DFT results

crystal, space group, case, method, machine learning force field (MLFF) energy of nondissociative H2 adsorption at MLFF-relaxed geometries [eV]
Mn3Sc4Cr2O12, No. 141, (001) surface, PET-MAD, -0.60